Crystal	System	Functional	Remark	Result
α-cristobalite SiO2(101) terminated by 4.9 non-geminal single silanol groups per nm²	reaction O-AlMe2* → O-Al(CH2)* + CH4 (hydrogen transfer between ligands; following O-H* + AlMe3 → O-AlMe2* + CH4; the grafted Al is bonded to one O and one OH of the surface), 1.63 nm² cell	transition-state theory on ωB97M-V//r²SCAN+rVV10 with a CCSD(T) cluster correction	not checked against measurements; a lower path may exist	log k (base 10, s⁻¹), 100 °C -32.1; log k (base 10, s⁻¹), 200 °C -22.6; log k (base 10, s⁻¹), 300 °C -16.3; log k (base 10, s⁻¹), 400 °C -11.9
otherwise clean Si(001)-2×1	reaction F* + H* → HF(g) (recombinative desorption) at the two atoms of one dimer (Si-F and Ge-H), 2.36 nm² cell	transition-state theory on RPBE//r²SCAN+rVV10	r2SCAN+rVV10 missed its lab check on barriers; the products lie above the transition state	log10 of the first-order rate constant for barrier crossing in 1/s at 400 °C -3.0; log10 of the first-order rate constant for barrier crossing in 1/s at 600 °C 0.7; log10 of the first-order rate constant for barrier crossing in 1/s at 800 °C 3.1; log10 of the first-order rate constant for barrier crossing in 1/s at 1000 °C 4.7
otherwise H-covered Si(001)-2×1 with rebonded SB steps	reaction Cl* + H* → HCl(g) (recombinative desorption) at the two atoms of the upper terrace's last dimer (Si-Cl and Si-H), 4.73 nm² cell	transition-state theory on HSE06-D3(BJ)//r²SCAN+rVV10 with a ωB97M-V cluster correction	r2SCAN+rVV10 missed its lab check on barriers; a bare dimer is flat rather than buckled in some state; the products lie above the transition state	log k (base 10, s⁻¹), 400 °C -7.1; log k (base 10, s⁻¹), 600 °C -2.3; log k (base 10, s⁻¹), 800 °C 0.7; log k (base 10, s⁻¹), 1000 °C 2.8